Simulation summary

Ti4AlGeC2 (P-6m2), Sb substituting for Ge, 1 in 4; PET-MAD-S 1.6 (machine-learned potential); substitution energy 0.4 eV